DFT results

We ran r²SCAN on trigonal InAl5As6 (space group P-31m) and found that its atomic volume is 19.0 A^3/atom.
When tetragonal ZnNiAs (space group P4/nmm) is calculated with SevenNet-l3i5 (machine-learned potential), the atomic volume is 14.8 A^3/atom.